{"formula": "the gas-phase dissociation GeMe2(vinyl) → GeMe2 + C2H3", "xc": "PBE0-D3(BJ)//ωB97X-D3(BJ)", "remark": "not checked against measurements; a structure keeps a stray imaginary mode", "bond dissociation energy D_0 [eV]": 2.52}